First-principles data

EuO in Fm-3m, +1% strain along [111], no Poisson relaxation / LDA (remark: doubtful) / density of states within about 0.2 eV of the Fermi energy 0.749 states/eV per atom / DOS spin polarization near E<sub>F</sub> 82.23 %